Within ωB97M-V//ωB97X-D3(BJ), the reaction SiHFClI(g) + e⁻ → SiHFI⁺(g) + Cl(g) + 2e⁻ (remark: not checked against measurements) is found to have a 0 K thermochemical threshold energy of 12.46 eV. Within RPBE//r2SCAN+rVV10, the reaction O-Hf(C5H5)(NMe2)(OH)* + H2O → O-Hf(C5H5)(OH)2* + HNMe2 (co-reactant's ligand exchange; following O-H* + HfCp(NMe2)3 → O-Hf(C5H5)(NMe2)2* + HNMe2 and then O-Hf(C5H5)(NMe2)2* + H2O → O-Hf(C5H5)(NMe2)(OH)* + HNMe2; the grafted Hf is bonded to one O of the surface) on α-cristobalite SiO2(101) with 4.9 single silanols per nm² (1.63 nm² cell) (remark: r2SCAN+rVV10 missed its lab check on barriers) is found to have an activation energy with respect to the adsorbed reactant of 0.59 eV, a transition-state energy relative to the separated reactants of 0.34 eV, a ΔE‡_rev (adsorbed products) of 1.06 eV and an overall energy barrier including desorption (largest rise from any state to a later one) of 0.59 eV. The reaction Ta-N + HF → Ta-F + H-N of one molecule with one Ta-N bond in amorphous Ta3N5 (at one 1.91 Å bond picked for a low product, with the attacked Ta bonded to 4 N, and the leaving N to 3 Ta at angles of 109° and 133° to the bond, in the product) was studied in r2SCAN+rVV10 (remark: a learned potential made the glass; other bonds change too; the molecule splits at another bond first; the attacked bond doesn't fully break), where its partial charge of the attacked tantalum from Bader analysis equals 2.54 e, its Bader charge of the leaving nitrogen equals -1.53 e, its net atomic charge of the molecule's F from Bader analysis equals -0.78 e and its atoms-in-molecules (AIM) net charge of the transferred hydrogen equals 0.48 e. A Zn atom (bonded to 4 O at 1.86 to 2.03 Å) in amorphous In-Ga-Zn oxide (In:Ga:Zn = 1:1:4) (defect-free, quenched sample 2) was studied in r2SCAN with semicore states (remark: such values missed their lab check; a learned potential made the glass), where its ⁶⁷Zn quadrupolar coupling constant C_Q equals -22.3 MHz. Within ωB97M-V//ωB97X-D3(BJ), gaseous SnMeF3 (name: trifluoro(methyl)tin) (remark: not checked against measurements) is found to have a vertical IP of 12.62 eV, an adiabatic ionization energy of 11.53 eV, a vertical first electron affinity of 0.16 eV, an EA (adiabatic) of 1.34 eV and a vertical detachment energy (VDE) of the anion of 3.08 eV. Within r2SCAN+rVV10, SiMeCl3 adsorbed on bare RuAl(110) (coverage 1.00 per nm², intact) (remark: at best metastable, as a reacted form is lower in r2SCAN+rVV10) is found to have a net QTAIM charge of the adsorbate of -0.04 e and a change in work function on adsorption (ΔΦ) of -0.75 eV. Within r²SCAN, an extra C atom in amorphous TaN (in one cell, at the highest saddle of the easiest endless path, with nearby atoms N 1.87, Ta 2.04, Ta 2.05, Ta 2.20 Å away, without zero-point energy) (remark: not checked against measurements; for H in metallic glasses such barriers are mostly above the measured ones; a learned potential made the glass) is found to have an activation energy of permeation (per atom, from diamond) of 3.25 eV. Within harmonic transition-state theory on RPBE//rev-vdW-DF2, the reaction cyclo[CH(Si)CHCHCHCH]* → (Cp)* + Si* on Sc/Si-terminated ScSi(010) (axes c < a < b) (remark: the saddle has no imaginary mode on a rigid slab) is found to have a log10 of the forward rate coefficient in s⁻¹ at 200 °C of 9.5, a log10 of the forward rate coefficient in s⁻¹ at 300 °C of 10.0 and a log10 of the forward rate coefficient in s⁻¹ at 400 °C of 10.3. Within r²SCAN, an O atom (bonded to 1 In, 1 Ga and 1 Zn; 2.46 Å from the defect) at an O vacancy holding one H (charge +1; as H on metal; the missing O was bonded to 2 Ga and 1 Zn; nearest metals Zn at 2.2 Å, Ga at 2.2 Å, Ga at 2.4 Å, Zn at 2.8 Å and Ga at 3.2 Å) in amorphous InGaZnO$_{4}$ (remark: such values missed their lab check; a learned potential made the glass) is found to have a ¹⁷O quadrupolar coupling constant C_Q of 5.31 MHz and a η (EFG) of 0.30. Within rev-vdW-DF2, Ir(cyclo[C(CHCH3)CHCHCHCH])(chd) adsorbed on Ir(111) (chd: 1,3-cyclohexadiene) is found to have a d$_{min}$(Ir_ads-Ir_surf) of 2.46 Å, a shortest C-Ir distance (adsorbate C, surface Ir) of 2.10 Å, a longest intra-adsorbate C-C bond length of 1.53 Å and a maximum Ir–C bond distance in the adsorbate of 2.27 Å. gaseous GeEtCl3 (name: trichloro(ethyl)germane) was studied in r2SCAN-D4//ωB97X-D3(BJ) (remark: not checked against measurements), where its vertical IP equals 10.43 eV, its adiabatic ionization energy equals 9.83 eV, its EA (adiabatic) equals 1.39 eV and its vertical detachment energy (VDE) of the anion equals 3.05 eV. Within r2SCAN+rVV10//rev-vdW-DF2, CoCp adsorbed on Co/Si-terminated CoSi(100) (remark: the same calculation in rev-vdW-DF2 missed its lab check; the slab's lower magnetic state isn't used) is found to have an E$_{form}$ (ref. Co(s), CH$_{4}$(g), H$_{2}$(g)) of 5.01 eV. Within transition-state theory on HSE06-D3(BJ)//r2SCAN+rVV10, the reaction O-H* + SnI4 → O-SnI3* + HI (first ligand exchange) on hydroxylated (010) surface of β-Ga$_{2}$O$_{3}$ with terminal and bridging OH densities of 5.8 and 5.8 nm⁻², respectively (1.37 nm² cell) (remark: r2SCAN+rVV10 missed its lab check on barriers; a higher saddle may lie on the way; the products lie above the transition state) is found to have a lg(k/s⁻¹), intermediate → TS, at 100 °C of 1.2, a lg(k/s⁻¹), intermediate → TS, at 200 °C of 3.7, a lg(k/s⁻¹), intermediate → TS, at 300 °C of 5.4 and a lg(k/s⁻¹), intermediate → TS, at 400 °C of 6.6. Within transition-state theory on optB88-vdW//r2SCAN+rVV10, the reaction [C2H3O2]* + HfCl4 → Cl* + [C2H3O2]HfCl3* at a full inhibitor layer of acetic acid (bound by AcOH + OH* → C2H3O2* + H2O; 6.7 per nm²), less one molecule per cell, on OH-terminated amorphous HfO$_{2}$ (6.7 OH nm⁻²) (1.19 nm² cell, gas at 10 Pa) (remark: not checked against measurements; an unconfirmed saddle; one patch of a glass that a learned potential made; with estimated vibrations) is found to have an Arrhenius activation energy referenced to the adsorbed state at 250 °C of 1.37 eV, a log10 of the rate constant from the adsorbed state in s⁻¹ at 250 °C of -0.1 and a log10 of the site-normalised forward rate (s⁻¹) at 250 °C, reverse step neglected of -0.1. Within optB88-vdW//rev-vdW-DF2, Cl atom transfer from adsorbed AlCl$_{2}$ to the Al-terminated Al$_{3}$Ti(110) surface, leaving AlCl* (remark: the same calculation in rev-vdW-DF2 missed its lab check) is found to have an intrinsic activation energy of the surface step, from the adsorbed reactant of 0.36 eV. Within rev-vdW-DF2, an adlayer of atomic N on Si-terminated tetragonal WSi2(112) (1.24 nm² cell) (remark: the surface itself rearranges) is found to have a Φ(θ = 4.8 nm⁻²) of 4.98 eV, an average Bader charge per adsorbate at a coverage of 4.8 nm⁻² of -2.04 e, a Φ(θ = 7.2 nm⁻²) of 4.98 eV, an average Bader charge per adsorbate at a coverage of 7.2 nm⁻² of -2.05 e, a Φ(θ = 9.6 nm⁻²) of 4.88 eV and an average Bader charge per adsorbate at a coverage of 9.6 nm⁻² of -2.08 e. Within DD-PBE0 on HSE06 geometries, Ge$_{\mathrm{Al}}$–Va$_{\mathrm{O}}$ in alpha-Al$_{2}$O$_{3}$ (charge -2, spin 1/2, about C1 symmetry, nucleus: Al with 5 O at 1.84 to 2.03 Å, 2.68 Å from the atom with the most spin) is found to have an aluminum-27 nuclear quadrupole coupling eQV_zz/h of -4.86 MHz and a net unpaired spin inside the atomic Voronoi polyhedron of 0.056 electrons. H$_{\mathrm{i}}$ in monoclinic O$_{2}$Zr (charge -1, C1 symmetry, local vibrational mode: the highest of 3) was studied in r²SCAN, where its harmonic frequency ω equals 1446 cm-1 and its wavenumber ν̃ in the harmonic approximation for ²H on the defect's H site equals 1038 cm-1. the first intermediate in the aqueous cleavage of the Si-O bond of Si(OH)3-OSi(OH)3 (a cluster model of SiO2) by water (helped by H3PO4) (3 further explicit waters, etchant at 1 mol/L, associative path; at this point: adduct) was studied in B3LYP-D4/C-PCM, where its distance between the central Si and the leaving O equals 1.646 Å. A Zn atom (bonded to 4 O; 3.92 Å from the defect) at an O vacancy holding two H (charge +2; as one H on metal and a hydroxyl; the missing O was bonded to 4 In; nearest metals In at 2.1 Å, In at 2.3 Å, In at 2.6 Å, In at 2.6 Å and In at 3.3 Å) in amorphous indium gallium zinc oxide with an atomic ratio of In:Ga:Zn = 4:2:3 was studied in HSE06 on r2SCAN geometries (remark: such values missed their lab check; a learned potential made the glass), where its ⁶⁷Zn quadrupolar coupling constant C_Q equals 17.2 MHz. Within r2SCAN+rVV10, atomic O adsorbed on bare C54-TiSi2(001) (coverage 0.64 per nm²) (remark: not checked against measurements; the thin slab distorts; the surface is metastable, as it has a lower form) is found to have an E$_{ads}$ (negative for stable adsorption) of -6.91 eV and a ΔE$_{ads}$ relative to ½ O$_{2}$(g) of -4.07 eV. Within r²SCAN, a Zn atom (bonded to 4 O; 3.91 Å from the defect) at an O vacancy (charge 0; the missing O was bonded to 2 Ga and 1 Zn; nearest metals Ga at 1.6 Å, Ga at 1.6 Å, Zn at 2.9 Å, Zn at 3.4 Å and Zn at 3.4 Å) in amorphous gallium-zinc oxide (1:2 Ga:Zn) (remark: not checked against measurements; a learned potential made the glass; includes a lasting rearrangement of the glass; with the core hole its sign may differ) is found to have an initial-state contribution to the Zn 1s binding energy shift from the average over Zn atoms in the defect-free film of -0.16 eV and a defect-induced initial-state shift in the Zn 1s binding energy of the same atom of -0.30 eV. Within scalar-relativistic MP2, a neutral Te atom interacting with a neutral Re atom in vacuum (lowest electronic state found, spin-unrestricted) (remark: unlike r2SCAN's) is found to have a net number of unpaired spins at a separation of 2 Å of 3. Within HSE06 on r2SCAN geometries, an O atom (bonded to 4 In; 2.70 Å from the defect) at interstitial H (charge -1; as a hydroxyl; nearest metals In at 2.3 Å, In at 2.4 Å, In at 2.4 Å, In at 2.8 Å and In at 2.9 Å) in amorphous indium gallium zinc oxide with an atomic ratio of In:Ga:Zn = 3:1:2 (remark: such values missed their lab check; a learned potential made the glass; it may ionize in a larger cell; metals trap two of the electrons, and in HSE06 such forms are almost never as stable as charge +1) is found to have a ¹⁷O quadrupolar coupling constant C_Q of -1.25 MHz. Within PBE0-D3(BJ) on r2SCAN+rVV10 geometries, one H2 molecule in fluorinated silicate glass (SiOF) containing 7 at.% F (Si$_{36}$F$_{8}$O$_{68}$ cell) (at one cell's bottleneck, in a ring of 12 Si and 12 O atoms, centred 2.5 Å from the nearest atom of the undisturbed glass, closest contact H to O 2.39 Å) (remark: not checked against measurements; the glass is a bond-switching model) is found to have an energy barrier for permeation from the gas phase to the highest saddle point on the most favourable path through the glass of -0.01 eV and a bottleneck energy of the easiest diffusion path through the glass, relative to the most stable site of 0.13 eV. 4H-SiC:Sn (P63mc, [Sn] = 3.0×10²¹ cm⁻³, 6.25% of C sites) (periodic array of neutral dopants, site beside 4 Si (hexagonal), at the undoped r2SCAN lattice, site symmetry 3m, no spin-orbit coupling) was studied in HSE06 on r2SCAN geometries (remark: not checked against measurements; another form is close in energy, and other methods may prefer it; the doped cell is a semimetal), where its computed mean energy of the lowest impurity band in the gap (above the valence band edge) equals 0.09 eV, its computed bottom of the lowest impurity band in the gap (above the valence band edge) equals -0.27 eV, its computed top of the lowest impurity band in the gap (above the valence band edge) equals 0.44 eV, its filling of the lowest impurity band in the gap equals 100 %, its share on Sn of the lowest impurity band in the gap equals 19 % and its share on Sn's neighbors of the lowest impurity band in the gap equals 24 %. An In atom (bonded to 5 O; 2.42 Å from the defect) at interstitial H (charge +1; as a hydroxyl; nearest metals Zn at 2.4 Å, In at 2.4 Å, Zn at 2.6 Å, Ga at 2.7 Å and Zn at 2.9 Å) in amorphous In-Ga-Zn oxide (In:Ga:Zn = 2:2:1) was studied in LAK on r2SCAN geometries (remark: such values missed their lab check, which had only other elements; a learned potential made the glass), where its quadrupole coupling constant C_Q of ¹¹⁵In equals -293 MHz. Within r2SCAN+rVV10, a C atom (bonded to 3 H and N; one of 2 alike) of intact adsorbed SiMe3(NMe2) on uncovered (0001) face of ruthenium (coverage 0.99 per nm²) is found to have a smallest bond length d(C–H) of 1.09 Å, a longest C–H bond of 1.11 Å, a carbon–nitrogen bond length of 1.48 Å and a height along the surface normal, measured from the adsorbate-free slab's topmost heavy atom of 2.8 Å. Fe$_{\mathrm{i}}$ in h-BN was studied in r2SCAN+rVV10 with HSE06 band edges (remark: a lower state may be missing; a charge may not be stable), where its lower limit of the stable charge states equals -1 e. The reaction [CH3O3S]* + HfCp(NMe2)3 → NMe2* + [CH3O3S]Hf(C5H5)(NMe2)2* (HfCp(NMe2)3 = (cyclopentadienyl)tris(dimethylamido)hafnium) at a full inhibitor layer of methanesulfonic acid (bound by MeSO3H → CH3SO3* + ½ H2; 5.4 per nm²), less one molecule per cell, on clean (111) facet of Cu (1.48 nm² cell, gas at 10 Pa) was studied in transition-state theory on r2SCAN+rVV10 (remark: not checked against measurements; an unconfirmed saddle; the reference layer relaxed to a lower form; with estimated vibrations), where its log10 of the pre-exponential factor for the reaction from the adsorbed state in s⁻¹ at 250 °C equals 12.7 and its log10 of the rate constant from the adsorbed state in s⁻¹ at 250 °C equals -0.3. P$_{\mathrm{N}}$–Ga$_{\mathrm{i}}$ in wurtzite GaN [P6$_{3}$mc] (charge +1, atom: N with 5 Ga at 1.99 to 2.18 Å, 2.2 Å from the defect) was studied in r²SCAN, where its QTAIM atomic charge of N in the ground state equals -1.62 e and its N Bader charge variation ΔQ with respect to the perfect lattice equals -0.01 e. Si on Y's site in cubic Y2O3 [Ia-3] (in its lowest form at each charge) was studied in DD-r2SCAN (remark: not checked against measurements), where its ε(1+/1−) − E$_{v}$ equals 5.51 eV, its pressure coefficient of ε(+1/-1) − E$_{V}$ equals 37 meV/GPa and its d[E$_{C}$ − ε(+1/-1)]/dP equals -8 meV/GPa.